{"compound": "CoCr₂Ge", "space_group": "P4/mmm", "method": "MACE-MPA-0 (machine-learned potential)", "ΔEf [eV atom⁻¹]": 0.0}